DFT results

- LiAgCO3 in P21: DFT-PBEsol (remark: doubtful: the cell and its end members may not have kept one structure) energy of mixing ΔE_mix (reference states: Ag2CO3 and Li2CO3, both in space group P21/m) 15.09 meV/atom